tetragonal Al4 Sr1 (space group I4/mmm) by r2SCAN+rVV10 -> calculated density 2.94 g/cm^3, E<sub>compound</sub> − E<sub>competing</sub> phases -71 meV atom⁻¹, energy of cohesion 3.64 eV atom⁻¹, density of states at the Fermi energy 0.25 per eV per atom; vs experiment: density = 2.948 g/cm³ (X-ray density)
CaMg2Pt (space group Cmcm) by r2SCAN meta-GGA -> E<sub>f</sub> -0.68 eV atom⁻¹
1.5 µm of Al3InAs4, doped to 2e15 cm⁻³ by VASP (mBJ) -> breakdown voltage (BV) 72.8 V, drift velocity of electrons at breakdown 0.512 10⁷ cm/s
electron-doped Br/Ge<sub>3</sub>/CN (19×10¹² cm⁻²) at a strain of −1.5% by r2SCAN meta-GGA -> band gap change due to the Stark effect 13 meV, capacitive equivalent oxide thickness (CET) 1.42 nm
tetragonal lanthanum oxyiodide (space group P4/nmm) by r2SCAN with spin-orbit coupling -> spin splitting at the top of the valence band with the r2SCAN meta-GGA 0.000 meV, r2SCAN Rashba coefficient α<sub>R</sub> at the valence band maximum 0.00 eV Å, CBM spin splitting (r2SCAN) 0.000 meV, Rashba parameter at the conduction band minimum (r2SCAN) 0.00 eV Å, valence-band-edge valley splitting calculated with r²SCAN 0.000 meV
tetragonal Bi1 Lu1 O4 (space group I-4m2) by r2SCAN+rVV10 -> calculated density 7.93 g/cm^3, E<sub>compound</sub> − E<sub>competing</sub> phases 100 meV atom⁻¹, energy of cohesion 5.25 eV atom⁻¹
orthorhombic P1 Pd8 (space group Cmmm), (131)-oriented surface by r2SCAN meta-GGA -> surface energy σ 1.56 J m⁻²
YInO2 (space group R-3m) by r2SCAN meta-GGA -> calculated density 5.46 g/cm^3, energy of cohesion 5.65 eV atom⁻¹